First-principles data

| formula | symmetry | system | functional | remark | surface energy γ [J/m²] | experiment |
|---|---|---|---|---|---|---|
| rock salt rubidium fluoride | - | (001) surface, 8.6-Å-thick slab | GGA-PBE | - | 0.15 | - |
| V2NbSi6 | C222, No. 21 | (001) surface, 12.8-Å-thick slab | PET-OMAD-S (machine-learned potential) | - | 2.19 | - |
| AlIn2Sb2As | P3m1, No. 156 | (11-20) surface, 11.1-Å-thick slab | r2SCAN+rVV10 | doubtful: it includes the strain energy of another functional's geometry | 0.61 | - |
| SnPbSe2 | R-3m, No. 166 | (11-20) surface, 17.3-Å-thick slab | GGA-PBE | - | 0.24 | - |
| Al4GeO8 | C2/m, No. 12 | (001) surface, 22.7-Å-thick slab | rigid-ion Morse (force field) | - | 2.42 | - |
| Ti2CN | P4/mmm, No. 123 | (110) surface, 6.4-Å-thick slab | MACE-MPA-0 (machine-learned potential) | - | 2.03 | - |
| ZnSiP2 (zinc silicon phosphide) | R3m, No. 160 | (11-20) surface, 7.5-Å-thick slab | PET-OMat-S (machine-learned potential) | - | 0.57 | - |
| Ti2SiGe | C2/m, No. 12 | (010) surface, 9.1-Å-thick slab | r²SCAN | - | 1.63 | - |
| zinc blende ZnS | F-43m, No. 216 | (110) surface, 7.7-Å-thick slab | r²SCAN | - | 0.54 | - |
| In4Au | Ccce, No. 68 | (001) surface, 9.6-Å-thick slab | MACE-MPA-0 (machine-learned potential) | - | 0.51 | - |
| cubic gallium antimonide | - | (110) surface, 10.8-Å-thick slab | PET-MAD-S 1.6 (machine-learned potential) | - | 0.57 | - |
| PbSi5 | P3m1, No. 156 | (11-20) surface, 8.0-Å-thick slab | DFT-LDA | doubtful: it includes the strain energy of another functional's geometry | 1.16 | - |
| PdCs2C2 | P-3m1, No. 164 | (11-20) surface, 5.8-Å-thick slab | GGA-PBE | - | 0.14 | - |
| TiO2 | Pnma | (001) surface, 18.0 Å film | GGA-PBEsol | - | 0.79 | TiO2 (rutile, P42/mnm): mean surface energy = 2.2 J/m² (calorimetry) |
| Mn3Ge | P63/mmc, No. 194 | (0001) surface, 8.2-Å-thick slab | SevenNet-l3i5 (machine-learned potential) | - | 1.77 | - |
| Al2RhLi | Fm-3m, No. 225 | (110) surface, 8.5-Å-thick slab | r²SCAN | doubtful: it includes the strain energy of another functional's geometry | 1.41 | - |